Calculated properties

Compound & Space group & System & Theory & Result \\
\hline
MnNi$_{2}$ & - & (110) film, t ≈ 8 Å, outermost Ni atoms replaced with Fe & DFT (PBE) & near-Fermi-level density of states (DOS, window half-width ≈ 0.2 eV) 1.109 states/eV per atom; spin polarisation in the vicinity of the Fermi level -47.61 %; largest atomic spin magnetic moment 3.761 Bohr magnetons \\
FeMoSi$_{2}$ (100) surface & P2$_{1}$, no. 4 & film 9.3 angstroms in thickness & r2SCAN+rVV10 & near-Fermi-level density of states (DOS, window half-width ≈ 0.2 eV) 0.561 states/eV per atom; spin polarisation in the vicinity of the Fermi level -9.56 %; largest atomic spin magnetic moment 2.220 Bohr magnetons \\
rock-salt ZrN & Fm-3m & (001) surface, 11.5 Å film & DFT (PBEsol) & near-Fermi-level density of states (DOS, window half-width ≈ 0.2 eV) 0.333 states/eV per atom \\
ScVC$_{2}$ (10$\bar{1}$0) surface & R$\bar{3}$m, no. 166 & film 4.4 angstroms in thickness & DFT (PBE) & near-Fermi-level density of states (DOS, window half-width ≈ 0.2 eV) 0.744 states/eV per atom \\
TiMoCo (010) surface & Ima2, no. 46 & film 11.7 angstroms in thickness & DFT (LDA) & near-Fermi-level density of states (DOS, window half-width ≈ 0.2 eV) 1.188 states/eV per atom \\
germanium(IV) oxide (GeO$_{2}$) & - & (001) film, t ≈ 9 Å, outermost O atoms replaced with Se & DFT (PBE) & near-Fermi-level density of states (DOS, window half-width ≈ 0.2 eV) 0.362 states/eV per atom \\
ordered NbAs$_{0.5}$P$_{0.5}$ (010) surface & Imm2, no. 44 & film 6.9 angstroms in thickness & DFT (PBE) & near-Fermi-level density of states (DOS, window half-width ≈ 0.2 eV) 0.653 states/eV per atom \\
TiSSe & P3m1, no. 156 & - & DFT (r2SCAN) & near-Fermi-level density of states (DOS, window half-width ≈ 0.2 eV) 0.177 states/eV per atom; avg. Fermi velocity v$_{F}$ 3.547 10⁵ m/s \\